Within r2SCAN on HSE06 geometries, a boron–boron defect pair ($\mathrm{B_{Al}}$–$\mathrm{B_{Al}}$) in w-AlN (charge +1, spin 1/2, about C1 symmetry, nucleus: Al with 4 N at 1.87 to 1.94 Å, 1.94 Å from the atom with the most spin) (remark: the isotropic part lacks core polarization) is found to have a ²⁷Al Fermi contact coupling A$_{iso}$ of -28.1 MHz and a ²⁷Al dipolar hyperfine coupling b (A$_{∥}$ = a$_{iso}$ + 2b) of 0.62 MHz. TiAl in P4/mmm (L10 structure, in hydrostatic tension) was studied in DFT-PBEsol (remark: not checked against measurements), where its ideal strength under isotropic triaxial tension (first maximum of the Cauchy stress) equals 21.5 GPa and its mean linear engineering strain at peak stress equals 16 %. an O vacancy near the interface of Al2O3 on In-terminated InP(001) (1.1 Å into the amorphous Al2O3 from interface 1, the upper cation-terminated (001) face of InP against Al2O3, at a site bonded to 2 Al + 1 In) was studied in DFT-HSE06 (remark: one site in one model; a lower structure may be missing; this method missed its lab check; includes rebonding), where its vertical CTL from q = +2 to q = +1 with respect to the InP VBM equals 1.54 eV, its energy gained by relaxing the defect in charge state +1 from the geometry of charge state +2 equals 0.58 eV, its vertical CTL from q = +1 to q = +2 with respect to the InP VBM equals 0.34 eV, its energy gained by relaxing the defect in charge state +2 from the geometry of charge state +1 equals 0.63 eV and its ΔQ between the relaxed geometries of charge states +2 and +1 equals 6.4 amu^½ Å. Within rev-vdW-DF2, the band of the antisymmetric C-H stretch of CH3 bonded to Si (6 modes per cell) at the reacting site before the step Cl* + SiMe3* → SiMe3Cl (earlier: SiMe3Cl dissociates at its bond to Cl) on bare Ir(111) (1.0 nm² cell) (remark: such values missed their lab check in r2SCAN+rVV10) is found to have a harmonic band position averaged over modes with intensities as weights of 2980 1/cm. Within LAK on r2SCAN geometries, a Ga atom (bonded to 4 O at 1.81 to 1.95 Å) in gallium zinc oxide (amorphous, 5 Ga per 1 Zn) (defect-free, quenched sample 7) (remark: such values missed their lab check; a learned potential made the glass) is found to have a ⁷¹Ga C_Q of 28.5 MHz. A Cl atom (bonded to Al of the surface) of reacted ZrCl4 (split into Cl3Zr (on Al and O) and Cl (on Al)) on bare, unpassivated amorphous Al$_{2}$O$_{3}$ (coverage 0.90 per nm²) was studied in PBEsol ΔSCF on r2SCAN+rVV10 geometries (remark: not checked against measurements; one small patch, and a learned potential made the glass; other products may be lower), where its chemical shift ΔE$_{b}$ of the chlorine 2p3/2 binding energy relative to chlorine bonded to zirconium in ZrCl$_{4}$ vapour equals -1.75 eV. The reaction Y* + 3 F* + 2 HBr(g) → Y vacancy + YFBr2(g) + 2 HF(g) at a top Y atom (originally bonded to 8 F) on YF$_{3}$ (010) surface (1.66 nm² cell) was studied in HSE06-D3(BJ)//r2SCAN+rVV10 (remark: r2SCAN+rVV10 missed its lab check on which materials etch), where its ΔE$_{overall}$ per atom removed equals 5.77 eV. Within HSE06 on r2SCAN geometries, a Ga atom (bonded to 4 O; 3.22 Å from the defect) at an O vacancy (charge 0; the missing O was bonded to 2 Ga and 1 Zn; nearest metals Ga at 1.7 Å, Zn at 1.7 Å, Ga at 2.4 Å, Ga at 3.2 Å and Ga at 3.5 Å) in amorphous Ga-Zn oxide (Ga:Zn = 2:1) (remark: such values missed their lab check; a learned potential made the glass) is found to have a ⁷¹Ga C_Q of 16.4 MHz.